| Formula | Symmetry | System | Functional | Remark | Surface energy [J/m²] |
|---|---|---|---|---|---|
| PtNi3Cu2Al4(11-20) | P3m1, no. 156 | t_film = 8.0 Å | vdW-DF3-opt2 | doubtful: it includes the strain energy of another functional's geometry | 1.7 |
| CaZnPH(11-20) | R-3m, no. 166 | t_film = 8.0 Å | PET-OMAD-S (machine-learned potential) | - | 0.8 |
| Cu4MnSe4(001) | I-42m, no. 121 | t_film = 22.2 Å | optPBE-vdW | doubtful: it includes the strain energy of another functional's geometry | 0.6 |
| Sr2Sn(001) | Pnma, no. 62 | t_film = 5.0 Å | DFT-r2SCAN | - | 0.5 |
| CoPdNi4(11-20) | P3m1, no. 156 | t_film = 7.6 Å | DFT-HSE06 | doubtful: it includes the strain energy of another functional's geometry | 1.4 |
| Ba5AgZn4(101) | P4/mmm, no. 123 | t_film = 11.8 Å | optB88-vdW | doubtful: it includes the strain energy of another functional's geometry | 1.0 |
| InBi3Te4 | I4/mmm | (100) surface, 16.0 Å film | SevenNet-l3i5 (machine-learned potential) | - | 0.1 |
| Gd2O2Te (gadolinium oxytelluride) | I4/mmm, no. 139 | (101) slab, t_film = 11.2 Å | MACE-MPA-0 (machine-learned potential) | - | 1.0 |
| BiMnSe3 | P21/m | (010) surface, 12.7 Å film | DFT-HSE06 | doubtful: it includes the strain energy of another functional's geometry | 0.3 |
| AgS2(001) | Pa-3, no. 205 | t_film = 6.1 Å | BEEF-vdW | doubtful: it includes the strain energy of another functional's geometry | 0.3 |
| VMo4Ir5(110) | P4/mmm, no. 123 | t_film = 3.9 Å | DFT-r2SCAN | - | 3.1 |
| CuIn2Se3Cl(010) | Cm, no. 8 | t_film = 8.2 Å | SevenNet-l3i5 (machine-learned potential) | - | 0.3 |
| Mn2TiS4(010) | C2/m, no. 12 | t_film = 8.2 Å | PET-OMat-S (machine-learned potential) | - | 0.5 |
| Ca2Sc2Sb2P(100) | I4/mmm, no. 139 | t_film = 4.8 Å | DFT-HSE06 | doubtful: it includes the strain energy of another functional's geometry | 0.6 |
| Sc4N2Se3(010) | C2/m, no. 12 | t_film = 7.3 Å | SCAN+rVV10 | doubtful: it includes the strain energy of another functional's geometry | 1.3 |
| LaRuIrP2(100) | P4/nmm, no. 129 | t_film = 6.3 Å | DFT-HSE06 | doubtful: it includes the strain energy of another functional's geometry | 1.6 |
| fcc iridium(311) | - | t_film = 10.4 Å | PET-MAD-S 1.6 (machine-learned potential) | - | 2.9 |
| BaYIn2(110) | P4/mmm, no. 123 | t_film = 5.5 Å | DFT-HSE06 | doubtful: it includes the strain energy of another functional's geometry | 0.7 |
| MgZr(101) | P4/nmm, no. 129 | t_film = 8.7 Å | DFT-PBEsol | - | 1.4 |
| VMoN2 | P-6m2 | (11-20) surface, 7.0 Å film | DFT-HSE06 | doubtful: it includes the strain energy of another functional's geometry | 2.8 |
| CaMg2S3 | Immm | (010) surface, 5.4 Å film | DFT-r2SCAN | - | 0.4 |
| MnGa3 | P42/mnm | (100) surface, 12.3 Å film | MACE-MPA-0 (machine-learned potential) | - | 1.2 |
| Co4NiIn5(110) | P4/mmm, no. 123 | t_film = 6.5 Å | DFT-HSE06 | doubtful: it includes the strain energy of another functional's geometry | 0.5 |
| HfTa4C5 (tetratantalum hafnium pentacarbide) | I4/m, no. 87 | (100) slab, t_film = 10.6 Å | DFT-r2SCAN | - | 2.4 |
| Li2HCl(11-20) | R-3m, no. 166 | t_film = 15.0 Å | DFT-r2SCAN | - | 0.3 |
| La6PSb5(010) | C2/m, no. 12 | t_film = 20.3 Å | DFT-HSE06 | doubtful: it includes the strain energy of another functional's geometry | 1.0 |
| IrCu8(110) | I4/mmm, no. 139 | t_film = 10.8 Å | DFT-PBEsol | - | 1.8 |
| Ba2RhNi2(11-20) | R-3m, no. 166 | t_film = 4.2 Å | DFT-PBEsol | - | 0.9 |
| MgZrSb2(10-10) | P-3m1, no. 164 | t_film = 3.5 Å | DFT-r2SCAN | - | 0.9 |
| Rh5Al(010) | Cmmm, no. 65 | t_film = 11.4 Å | r2SCAN+SOC | doubtful: it includes the strain energy of another functional's geometry | 2.4 |
| Mg2PdAu8 | C2/m | (001) surface, 18.6 Å film | SOGGA | doubtful: it includes the strain energy of another functional's geometry | 1.4 |
| VCr3(001) | Cmcm, no. 63 | t_film = 4.0 Å | DFT-HSE06 | doubtful: it includes the strain energy of another functional's geometry | 3.6 |